{"formula": "Ti3Ca on amorphous Al2O3", "xc": "r2SCAN with HSE06 band edges", "remark": "a learned potential made the glass; doubtful", "hole Schottky barrier [eV]": 5.033}
{"formula": "largely disordered Y3Mg/ZrO2", "xc": "r2SCAN with HSE06 band edges", "remark": "a learned potential made the glass; doubtful", "hole Schottky barrier [eV]": 4.398}
{"formula": "crystalline Mo3TaN4 on amorphous Al2O3 with 7 O/nm² between them", "xc": "r2SCAN with HSE06 band edges", "remark": "a learned potential made the glass; doubtful", "hole Schottky barrier [eV]": 2.54}
{"formula": "Ti0.9Sc0.1O1.95/4H-SiC interface", "xc": "r2SCAN with hybrid band edges", "remark": "a learned potential made the glass", "VBO (barrier for holes) [eV]": 2.088}
{"formula": "crystalline HfZrC2/ZrO2, with 2 O/nm² at the interface", "xc": "r2SCAN with HSE06 band edges", "remark": "a learned potential made the glass; doubtful", "hole Schottky barrier [eV]": 4.331}
{"formula": "crystalline Hf/HfO2", "xc": "r2SCAN with HSE06 band edges", "remark": "a learned potential made the glass; doubtful", "hole Schottky barrier [eV]": 4.272}
{"formula": "crystalline TaTiC2/HfO2", "xc": "r2SCAN with HSE06 band edges", "remark": "a learned potential made the glass; doubtful", "hole Schottky barrier [eV]": 3.936}
{"formula": "Nb/HfO2", "xc": "r2SCAN with HSE06 band edges", "remark": "a learned potential made the glass; doubtful", "hole Schottky barrier [eV]": 4.131}
{"formula": "amorphous Y0.8Sc0.2O0.91N0.39 on 4H-SiC", "xc": "r2SCAN with hybrid band edges", "remark": "a learned potential made the glass", "VBO (barrier for holes) [eV]": 0.574}
{"formula": "crystalline HfZr/HfO2, with 4.5 O/nm² at the interface", "xc": "r2SCAN with HSE06 band edges", "remark": "a learned potential made the glass; doubtful", "hole Schottky barrier [eV]": 4.418}
{"formula": "crystalline Mo3HfN4/HfO2, with 7 O/nm² at the interface", "xc": "r2SCAN with HSE06 band edges", "remark": "a learned potential made the glass; doubtful", "hole Schottky barrier [eV]": 2.576}
{"formula": "crystalline V3TaN4/HfO2, with 4.5 O/nm² at the interface", "xc": "r2SCAN with HSE06 band edges", "remark": "a learned potential made the glass; doubtful", "hole Schottky barrier [eV]": 2.889}